Relaxed structures from a DFT study of these cases:
- bis(ethylcyclopentadienyl)ruthenium adsorbed on a full inhibitor layer of acetic acid (bound by AcOH + OH* → C2H3O2* + H2O; 4.1 per nm²) on amorphous MoO3 with 4.1 OH per nm² (a model of molybdenum's native oxide)
- the reaction Ru(EtCp)2 → C14H17Ru* + H* (by C-H scission; Ru(EtCp)2 = bis(ethylcyclopentadienyl)ruthenium) at a full inhibitor layer of acetic acid (bound by AcOH + OH* → C2H3O2* + H2O; 4.1 per nm²) on amorphous MoO3 with 4.1 OH per nm² (a model of molybdenum's native oxide)
- bis(ethylcyclopentadienyl)ruthenium adsorbed on a full inhibitor layer of acetic acid (bound by AcOH + OH* → C2H3O2* + H2O; 4.1 per nm²), less one molecule per cell, on amorphous MoO3 with 4.1 OH per nm² (a model of molybdenum's native oxide)
- the reaction Ru(EtCp)2 → C14H17Ru* + H* (by C-H scission; Ru(EtCp)2 = bis(ethylcyclopentadienyl)ruthenium) at a full inhibitor layer of acetic acid (bound by AcOH + OH* → C2H3O2* + H2O; 4.1 per nm²), less one molecule per cell, on amorphous MoO3 with 4.1 OH per nm² (a model of molybdenum's native oxide)
- the reaction O-H* + Ru(EtCp)2 → O-Ru(EtCp)* + EtCpH (Ru(EtCp)2 = bis(ethylcyclopentadienyl)ruthenium) at a full inhibitor layer of acetic acid (bound by AcOH + OH* → C2H3O2* + H2O; 4.1 per nm²), less one molecule per cell, on amorphous MoO3 with 4.1 OH per nm² (a model of molybdenum's native oxide)
- the reaction [C2H3O2]* + Ru(EtCp)2 → EtCp* + [C2H3O2]Ru(EtCp)* (Ru(EtCp)2 = bis(ethylcyclopentadienyl)ruthenium) at a full inhibitor layer of acetic acid (bound by AcOH + OH* → C2H3O2* + H2O; 4.1 per nm²), less one molecule per cell, on amorphous MoO3 with 4.1 OH per nm² (a model of molybdenum's native oxide)

They can include metastable forms and reference structures, such as a clean host or a free molecule. Learned potentials proposed many of the starting structures, and made any amorphous part.

A slab (C12H18Mo24O81), relaxed in r2SCAN+rVV10 with the first 43 atoms held:
135
Lattice="13 0 0 -6.5 11.2583 0 0 0 30" pbc="T T F"
O -2.151 4.494 6
O -0.95 9.185 7.229
O 8.567 1.091 7.396
Mo -2.117 4.834 7.626
O -1.539 6.527 7.747
O 6.435 5.624 7.984
O 9.152 5.327 8.115
O -0.499 4.087 8.322
O 10.257 3.019 8.43
O 5.813 8.746 8.506
O 2.169 2.164 8.592
O 3.189 4.625 8.637
Mo -1.074 8.255 8.609
O 0.763 7.199 8.722
Mo 8.963 1.84 8.828
O 2.924 8.847 8.979
O 7.749 3.328 9.081
Mo 7.602 5.463 9.164
O -2.623 8.65 9.317
O 4.824 2.537 9.488
Mo 2.947 3.269 9.6
O 0.022 9.267 9.84
O 9.829 0.616 9.915
O -0.38 1.605 9.937
O 7.693 7.056 9.885
Mo 1.635 8.255 9.87
Mo -0.291 3.282 9.985
O -5.095 9.765 10.029
O 7.378 1.193 10.089
Mo 6.277 8.704 10.109
O -2.503 11.09 10.23
Mo 6.331 2.698 10.397
O 1.331 3.843 10.587
O 6.424 4.612 10.554
O -1.199 6.78 10.633
O 5.244 7.024 10.683
O 5.21 9.742 10.908
Mo -3.538 9.984 10.949
O 9.081 5.018 10.977
O -1.529 3.874 11.064
O 2.178 7.141 11.236
O 3.85 4.557 11.278
O 2.118 9.838 11.312
O 2.987 2.046 11.481
Mo 9.042 0.249 11.634
O 9.11 2.441 11.638
Mo 4.876 5.78 11.914
O -2.739 8.573 12.05
O 5.97 2.473 12.053
Mo -1.544 7.207 12.24
Mo 9.674 4.016 12.269
O -4.056 10.857 12.371
O 10.333 0.197 12.695
O 7.56 0.58 12.798
O 0.054 7.764 12.862
O 7.009 8.603 12.884
O -2.178 5.749 12.965
O 6.111 5.151 13.052
O 3.878 6.69 13.09
Mo 2.775 1.665 13.163
Mo 1.963 7.267 13.233
O 0.841 1.653 13.258
O 11.11 3.049 13.451
O 4.575 0.842 13.552
O 8.582 4.287 13.597
Mo 6.299 1.262 13.935
O 3.125 3.139 13.888
O 1.546 5.962 14.222
O 2.291 8.618 14.196
Mo -0.602 2.192 14.324
O 6.485 2.917 14.58
Mo 7.276 8.479 14.561
O 7.491 6.588 14.73
Mo 6.849 4.863 14.888
O -4.037 8.831 14.878
O 2.568 0.773 15.18
O 6.684 0.333 15.286
O 11.71 0.901 15.32
O 6.702 10.068 15.346
O 0.113 3.27 15.398
O -1.854 7.378 15.378
O 5.437 7.848 15.414
O 5.387 5.11 15.663
H 3.363 6.475 15.966
C 4.449 8.323 16.05
O -1.734 10.021 16.149
O 9.333 2.082 16.297
O 7.907 4.419 16.318
O -2.273 4.743 16.3
O 4.308 9.551 16.346
H 0.126 5.682 16.515
Mo -2.677 8.306 16.517
C 3.432 7.369 16.578
H 2.471 7.864 16.68
Mo 2.527 1.113 16.894
Mo 5.833 10.838 16.876
C -1.322 10.887 16.999
O 0.693 0.859 17.121
O 2.74 2.756 17.095
O 8.626 7.405 17.072
O 4.543 0.699 17.21
C -1.464 4.492 17.233
Mo 9.247 3.437 17.286
H 0.547 9.922 17.306
C -0.193 5.212 17.442
H 6.282 6.442 17.599
H 3.781 7.065 17.572
O -3.869 10.059 17.562
H 0.57 4.53 17.813
C -0.114 10.614 17.82
H 6.892 0.292 18.042
O 11.072 0.42 18.024
C 8.376 6.473 17.972
O -1.896 7.987 17.985
O 6.371 9.72 18.013
O -1.856 3.59 18.079
H -0.384 5.978 18.2
O 9.225 5.686 18.372
C 6.96 6.46 18.453
O 8.497 2.911 18.713
H -0.45 10.163 18.761
C -3.939 10.456 18.779
O 2.551 0.447 18.965
H 6.761 7.386 18.997
H 2.559 10.405 19.023
H 6.792 5.596 19.09
C 10.878 0.17 19.363
H 8.878 0.84 19.474
H -3.691 8.529 19.674
C 2.942 11.186 19.682
C -4.04 9.525 19.93
O 11.797 0.161 20.131
H -5.094 9.49 20.217
H 2.835 10.903 20.725
H -3.484 9.925 20.776

A slab (C17H24Mo24O80Ru), relaxed in r2SCAN+rVV10 with the first 43 atoms held:
146
Lattice="13 0 0 -6.5 11.2583 0 0 0 30" pbc="T T F"
O -2.151 4.494 6
O -0.95 9.185 7.229
O 8.567 1.091 7.396
Mo -2.117 4.834 7.626
O -1.539 6.527 7.747
O 6.435 5.624 7.984
O 9.152 5.327 8.115
O -0.499 4.087 8.322
O 10.257 3.019 8.43
O 5.813 8.746 8.506
O 2.169 2.164 8.592
O 3.189 4.625 8.637
Mo -1.074 8.255 8.609
O 0.763 7.199 8.722
Mo 8.963 1.84 8.828
O 2.924 8.847 8.979
O 7.749 3.328 9.081
Mo 7.602 5.463 9.164
O -2.623 8.65 9.317
O 4.824 2.537 9.488
Mo 2.947 3.269 9.6
O 0.022 9.267 9.84
O 9.829 0.616 9.915
O -0.38 1.605 9.937
O 7.693 7.056 9.885
Mo 1.635 8.255 9.87
Mo -0.291 3.282 9.985
O -5.095 9.765 10.029
O 7.378 1.193 10.089
Mo 6.277 8.704 10.109
O -2.503 11.09 10.23
Mo 6.331 2.698 10.397
O 1.331 3.843 10.587
O 6.424 4.612 10.554
O -1.199 6.78 10.633
O 5.244 7.024 10.683
O 5.21 9.742 10.908
Mo -3.538 9.984 10.949
O 9.081 5.018 10.977
O -1.529 3.874 11.064
O 2.178 7.141 11.236
O 3.85 4.557 11.278
O 2.118 9.838 11.312
O 3.014 2.044 11.462
Mo 9.03 0.251 11.627
O 9.073 2.459 11.658
Mo 4.877 5.78 11.911
O 5.951 2.477 12.049
O -2.729 8.573 12.051
Mo -1.529 7.212 12.244
Mo 9.651 4.027 12.293
O -4.059 10.851 12.371
O 10.317 0.216 12.697
O 7.526 0.57 12.747
O 0.087 7.797 12.802
O 6.997 8.598 12.938
O -2.163 5.746 12.96
O 0.817 1.672 13.107
Mo 2.754 1.665 13.14
O 6.12 5.179 13.078
O 3.872 6.678 13.083
Mo 1.957 7.281 13.226
O 11.07 3.04 13.437
O 4.551 0.842 13.568
O 8.572 4.321 13.642
Mo 6.283 1.26 13.903
O 3.087 3.136 13.879
Mo -0.601 2.151 14.226
O 1.529 5.983 14.222
O 2.306 8.63 14.183
O 6.461 2.904 14.562
Mo 7.223 8.514 14.628
Mo 6.771 4.863 14.909
O 7.422 6.551 14.933
O -4.007 8.636 14.979
O 2.415 0.761 15.096
O -1.492 7.472 15.094
O 6.722 0.314 15.226
O 11.753 0.839 15.199
O 0.137 3.203 15.315
O 5.353 7.846 15.37
O 6.741 10.012 15.387
O 5.285 5.062 15.652
O -1.797 10.113 15.884
H 3.32 6.498 16.048
C 4.388 8.36 16.009
O 9.132 1.924 16.114
O -2.39 4.56 16.12
H -0.009 5.647 16.185
Mo -2.443 8.297 16.223
O 4.243 9.597 16.246
O 7.704 4.273 16.49
C 3.382 7.429 16.605
H 2.416 7.92 16.681
Mo 2.358 1.07 16.822
C -1.388 10.93 16.795
O -3.632 6.844 16.928
O 4.462 0.718 17.033
O 2.628 2.708 17.046
C -1.488 4.375 17.011
Mo 5.537 10.964 17.024
Mo 9.274 3.256 17.111
C -0.292 5.226 17.147
O 0.585 0.886 17.153
H 0.402 9.825 17.186
H 6.564 6.791 17.526
O -3.902 9.951 17.469
H 0.524 4.643 17.569
H 3.736 7.203 17.617
C -0.192 10.615 17.633
H 6.912 0.256 17.743
H 4.489 3.801 17.741
O -1.623 8.192 17.718
O 10.875 0.599 17.848
O -1.755 3.447 17.848
H -0.549 6.041 17.832
C 8.605 6.429 17.847
H 7.501 8.252 17.844
C 7.374 7.212 18.129
O 6.115 9.866 18.194
O 8.869 5.351 18.451
C 5.086 3.743 18.639
Ru 7.22 3.878 18.592
H -0.54 10.295 18.619
C -3.864 10.372 18.669
H 5.478 1.554 18.805
O 8.889 2.717 18.781
O 2.6 0.366 18.862
C 5.648 2.544 19.182
H 7.086 7.142 19.174
H 5.223 5.874 19.312
C 5.499 4.84 19.448
H -3.276 8.534 19.58
C -3.803 9.451 19.838
H -4.833 9.214 20.115
C 6.419 2.918 20.326
C 6.355 4.332 20.499
H -3.328 9.947 20.682
H 7.053 2.252 20.892
H 9.042 4.415 21.176
H 7.19 6.155 21.171
C 7.037 5.142 21.552
C 8.364 4.555 22.02
H 6.349 5.242 22.401
H 8.224 3.587 22.502
H 8.839 5.217 22.744

A slab (C10H16Mo24O80), relaxed in r2SCAN+rVV10 with the first 43 atoms held:
130
Lattice="13 0 0 -6.5 11.2583 0 0 0 27.5" pbc="T T F"
O -2.151 4.494 6
O -0.95 9.185 7.229
O 8.567 1.091 7.396
Mo -2.117 4.834 7.626
O -1.539 6.527 7.747
O 6.435 5.624 7.984
O 9.152 5.327 8.115
O -0.499 4.087 8.322
O 10.257 3.019 8.43
O 5.813 8.746 8.506
O 2.169 2.164 8.592
O 3.189 4.625 8.637
Mo -1.074 8.255 8.609
O 0.763 7.199 8.722
Mo 8.963 1.84 8.828
O 2.924 8.847 8.979
O 7.749 3.328 9.081
Mo 7.602 5.463 9.164
O -2.623 8.65 9.317
O 4.824 2.537 9.488
Mo 2.947 3.269 9.6
O 0.022 9.267 9.84
O 9.829 0.616 9.915
O -0.38 1.605 9.937
O 7.693 7.056 9.885
Mo 1.635 8.255 9.87
Mo -0.291 3.282 9.985
O -5.095 9.765 10.029
O 7.378 1.193 10.089
Mo 6.277 8.704 10.109
O -2.503 11.09 10.23
Mo 6.331 2.698 10.397
O 1.331 3.843 10.587
O 6.424 4.612 10.554
O -1.199 6.78 10.633
O 5.244 7.024 10.683
O 5.21 9.742 10.907
Mo -3.538 9.984 10.949
O 9.081 5.018 10.977
O -1.529 3.874 11.064
O 2.178 7.141 11.236
O 3.85 4.557 11.278
O 2.118 9.838 11.312
O 3.014 2.053 11.488
Mo 9.033 0.25 11.628
O 9.09 2.441 11.628
Mo 4.874 5.78 11.915
O -2.752 8.56 12.042
O 5.969 2.467 12.054
Mo -1.541 7.206 12.245
Mo 9.682 4.006 12.26
O -4.051 10.867 12.367
O 10.321 0.2 12.692
O 7.542 0.563 12.794
O 0.068 7.778 12.833
O -2.158 5.733 12.954
O 6.837 8.719 12.99
O 6.107 5.141 13.051
O 3.874 6.684 13.09
Mo 2.786 1.696 13.174
O 0.869 1.754 13.227
Mo 1.953 7.253 13.229
O 11.089 3.021 13.432
O 4.584 0.84 13.604
O 8.599 4.29 13.596
Mo 6.31 1.264 13.945
O 3.191 3.162 13.884
O 1.523 5.915 14.168
O 2.281 8.571 14.236
Mo -0.61 2.171 14.31
O 6.53 2.928 14.577
Mo 7.234 8.469 14.619
O 7.508 6.596 14.65
O -4.07 8.919 14.783
Mo 6.888 4.854 14.864
O -1.826 7.588 15.086
O 2.487 0.833 15.191
O 11.806 0.755 15.159
O 6.735 0.375 15.313
O 5.406 7.77 15.419
O 0.009 3.208 15.485
O 6.705 9.947 15.634
O 5.446 5.094 15.679
H 3.345 6.362 15.93
C 4.442 8.197 16.121
O -1.763 10.14 16.083
O 9.785 2.45 16.279
O 7.987 4.498 16.302
O -2.115 5.121 16.272
H 0.329 5.933 16.301
Mo -2.66 8.41 16.304
O 4.311 9.395 16.514
C 3.423 7.216 16.595
H 2.467 7.714 16.73
Mo 2.408 1.137 16.914
O 8.61 7.489 16.895
H 10.295 1.127 17.018
Mo 5.735 10.815 17.007
C -1.383 10.972 16.995
O 4.474 0.767 17.215
O 0.6 0.887 17.18
O 2.636 2.775 17.153
C -1.277 4.882 17.179
Mo 9.45 3.775 17.308
C 0.062 5.5 17.261
H 0.466 9.966 17.334
O -3.896 10.072 17.502
O 10.81 0.524 17.624
H 0.796 4.752 17.558
H 6.295 6.251 17.637
H 3.766 6.851 17.57
O -1.899 7.963 17.75
C -0.21 10.643 17.847
C 8.346 6.653 17.861
H 0.018 6.277 18.028
H 6.797 0.3 18.143
O -1.678 4.068 18.108
O 9.169 5.841 18.296
C 6.949 6.709 18.386
O 6.184 9.951 18.383
H 6.625 7.741 18.52
O 8.814 3.083 18.704
H -0.591 10.154 18.75
C -3.928 10.423 18.734
O 2.512 0.404 18.967
H 6.875 6.14 19.309
H -3.356 8.546 19.575
C -3.916 9.438 19.846
H -4.955 9.161 20.042
H -3.513 9.896 20.746

A slab (C24H34Mo24O80Ru), relaxed in r2SCAN+rVV10 with the first 43 atoms held:
163
Lattice="13 0 0 -6.5 11.2583 0 0 0 30" pbc="T T F"
O -2.151 4.494 6
O -0.95 9.185 7.229
O 8.567 1.091 7.396
Mo -2.117 4.834 7.626
O -1.539 6.527 7.747
O 6.435 5.624 7.984
O 9.152 5.327 8.115
O -0.499 4.087 8.322
O 10.257 3.019 8.43
O 5.813 8.746 8.506
O 2.169 2.164 8.592
O 3.189 4.625 8.637
Mo -1.074 8.255 8.609
O 0.763 7.199 8.722
Mo 8.963 1.84 8.828
O 2.924 8.847 8.979
O 7.749 3.328 9.081
Mo 7.602 5.463 9.164
O -2.623 8.65 9.317
O 4.824 2.537 9.488
Mo 2.947 3.269 9.6
O 0.022 9.267 9.84
O 9.829 0.616 9.915
O -0.38 1.605 9.937
O 7.693 7.056 9.885
Mo 1.635 8.255 9.87
Mo -0.291 3.282 9.985
O -5.095 9.765 10.029
O 7.378 1.193 10.089
Mo 6.277 8.704 10.109
O -2.503 11.09 10.23
Mo 6.331 2.698 10.397
O 1.331 3.843 10.587
O 6.424 4.612 10.554
O -1.199 6.78 10.633
O 5.244 7.024 10.683
O 5.21 9.742 10.908
Mo -3.538 9.984 10.949
O 9.081 5.018 10.977
O -1.529 3.874 11.064
O 2.178 7.141 11.236
O 3.85 4.557 11.278
O 2.118 9.838 11.312
O 2.939 2.05 11.463
Mo 9.026 0.251 11.637
O 9.111 2.436 11.635
Mo 4.882 5.769 11.917
O 5.966 2.472 12.051
O -2.731 8.602 12.07
Mo -1.536 7.232 12.232
Mo 9.682 4.003 12.264
O -4.089 10.861 12.357
O 10.293 0.2 12.725
O 7.521 0.561 12.771
O 0.054 7.777 12.887
O -2.207 5.82 13.004
Mo 2.645 1.659 13.134
O 6.067 5.117 13.107
O 3.89 6.707 13.078
O 0.764 1.722 13.23
Mo 1.986 7.313 13.233
O 7.087 8.744 13.201
O 11.172 3.138 13.418
O 4.513 0.814 13.494
O 8.561 4.278 13.565
Mo 6.217 1.179 13.905
O 3.083 3.084 13.911
O 2.334 8.688 14.155
O 1.584 6.045 14.271
Mo -0.58 2.361 14.462
O 6.439 2.819 14.614
O 7.44 6.54 14.811
Mo 7.279 8.391 14.841
Mo 6.849 4.745 14.911
O 6.552 0.151 15.202
O 2.498 0.705 15.17
O 12.011 0.869 15.323
O 0.503 3.365 15.278
O -4.011 8.634 15.317
O 5.417 7.837 15.572
O 5.478 4.992 15.843
O 6.812 9.951 15.804
O -1.838 6.989 15.96
O 10.973 3.193 16.07
H 3.366 6.51 16.075
O 8.088 4.273 16.159
C 4.447 8.359 16.218
O -1.824 9.778 16.334
H 2.386 7.948 16.509
H -0.18 5.13 16.573
C 3.341 7.444 16.629
O 4.373 9.561 16.588
Mo 2.575 1.124 16.865
O 8.615 1.548 16.945
Mo -2.724 8.099 16.85
O 2.89 2.761 16.961
C -1.334 10.745 17.024
O 4.585 0.599 17.097
C -1.889 3.936 17.058
Mo 5.892 10.936 17.105
H 10.215 0.953 17.185
O 0.776 0.97 17.307
H 0.564 9.837 17.308
C -0.629 4.648 17.437
O 8.663 7.006 17.388
Mo 8.366 3.072 17.638
H 3.48 7.234 17.693
O 10.955 0.643 17.752
H 0.088 3.903 17.792
C -0.107 10.518 17.825
O 10.13 4.105 17.895
H 6.875 0.21 18.03
H 4.122 4.919 18.034
O -3.855 10.258 18.019
H -0.837 5.369 18.225
O 6.79 3.035 18.396
O -2.084 8.011 18.43
C 8.108 6.594 18.484
O 6.259 10.057 18.504
O 7.697 5.423 18.567
H -0.42 10.056 18.768
O 2.843 0.91 19.046
C 4.341 4.917 19.092
C -3.66 10.907 19.099
H 7.513 8.481 19.252
H 5.084 6.989 19.51
H 10.106 2.488 19.622
C 7.963 7.553 19.605
H 8.416 0.411 19.664
H 3.92 2.788 19.669
C 9.035 2.562 19.783
Ru 6.275 4.396 19.844
C 4.851 5.997 19.877
C 4.24 3.777 19.96
H -4.032 7.785 19.956
C 8.27 1.376 20.129
H 9.614 5.429 20.222
H -2.744 9.398 20.295
H 7.385 7.107 20.408
C -3.403 10.255 20.418
C 8.542 3.633 20.683
H -4.349 9.908 20.835
C 7.314 1.701 21.042
C 9.428 4.774 21.079
H -2.971 10.985 21.098
C 5.052 5.568 21.231
C 4.671 4.18 21.255
H 10.413 4.344 21.301
H 6.549 1.042 21.431
C 7.452 3.105 21.395
H 4.714 3.538 22.124
H 7.944 5.951 22.132
H 5.981 7.261 22.138
H 7.075 3.529 22.316
C 8.953 5.569 22.285
H 3.506 7.611 22.267
C 5.323 6.433 22.417
H -3.386 6.416 22.476
C 4.025 6.996 23.003
H 8.938 4.947 23.182
H 5.851 5.855 23.182
H 3.352 6.19 23.298
H 4.228 7.612 23.881
